| compound | space group | theory | remark | result | expt. |
|---|---|---|---|---|---|
| HgAgRbS2 | Cmme | DFT-HSE06 | - | calculated least direct gap 2.56 eV | - |
| ZnCu2B2Se5 | C2 | DFT-HSE06 | - | calculated least direct gap 2.59 eV; density 5.57 g/cm³; energy above competing phases 38 meV/atom | - |
| columbite-type V2MgO6 | Pbcn | DFT-HSE06 | - | calculated least direct gap 3.61 eV | - |
| PbRa2O4 | I4/mmm | DFT-HSE06 | - | calculated least direct gap 3.00 eV; density 9.27 g/cm³; energy above competing phases -36 meV/atom | - |
| SnGa5Sm3O14 | P3 | DFT-r2SCAN | 4f levels left out | calculated least direct gap 4.05 eV | - |
| YSBr | Pmmn | DFT-HSE06 | - | calculated least direct gap 3.86 eV | - |
| Hg2SO4 | C2 | DFT-HSE06 | - | calculated least direct gap 4.08 eV | - |
| NbSbO4 | Cc | r2SCAN+rVV10 | - | calculated least direct gap 2.94 eV | NbSbO4 (Pna21): band gap 3.12 eV (powder) |